Simulation summary

Compound & Symmetry & Theory & Remark & ΔH_f [eV per atom] & experiment \\
\hline
Ti3Cr2N5 & Immm, #71 & MS-PBEl & doubtful: it includes the strain energy of another functional's geometry & -1.22 & - \\
Ti2Au2AlGa3 & Fmmm, #69 & GGA-PBEsol & - & -0.50 & - \\
La2In & Pnma & GGA-PBEsol & - & -0.38 & - \\
V2MoMn & Fm-3m, #225 & GGA-PBEsol & - & -0.19 & - \\
In2ZrI6 & R-3, #148 & r²SCAN & doubtful: it includes the strain energy of another functional's geometry & -1.02 & - \\
AgSbS2 (silver antimony sulfide) & Pnma, #62 & HSE & - & -0.24 & AgSbS2 (phase not stated): formation enthalpy -103 kJ/mol, or -0.267 eV/atom (298 K, EMF) \\
CsPbInBr4Cl2 & C2, #5 & SevenNet-l3i5 (machine-learned potential) & - & -1.27 & - \\
Hf4TiN4 & I4/m & GGA-PBEsol & - & -1.79 & - \\
La6PSb5 & C2/m & r²SCAN & - & -1.56 & - \\
AgAu3In & C2/c, #15 & PET-OMat-S (machine-learned potential) & - & -0.12 & - \\
CsCuCdS2 & Cmme, #67 & r²SCAN & - & -0.90 & - \\
Pt6In8Si & R-3, #148 & HSE & - & -0.64 & - \\
Co12NiPd3 & P-6m2, #187 & optPBE-vdW & doubtful: it includes the strain energy of another functional's geometry & 0.08 & - \\
TiAuAl & I4mm, #107 & r²SCAN-L & doubtful: it includes the strain energy of another functional's geometry & -0.40 & - \\
Y2IrGa3 & P63/mmc, #194 & r²SCAN+SOC & doubtful: it includes the strain energy of another functional's geometry & -0.83 & - \\
Zr4Ru & I4/m, #87 & r²SCAN & - & -0.28 & - \\
AgZnCdTlS4 & I-4, #82 & SOGGA & - & -0.39 & - \\
Ca4S3 & R-3m, #166 & DFT-LDA & doubtful: it includes the strain energy of another functional's geometry & -1.97 & - \\
SnHfGe2O7 & C2, #5 & HSE & - & -2.09 & - \\
Ag2Ga2SeTe3 & C2 & AM05 & - & -0.25 & - \\
Hf5Te4Se4 & C2/m, #12 & r²SCAN & - & -1.18 & - \\
Ba2La2Zr3TiN10 & I4mm, #107 & r²SCAN & - & -1.36 & - \\
LiLuTe2 & R-3m, #166 & r²SCAN+SOC & doubtful: it includes the strain energy of another functional's geometry & -1.45 & - \\
Mg6Pd2Cu & P-3m1 & PET-MAD-S 1.6 (machine-learned potential) & - & -0.34 & - \\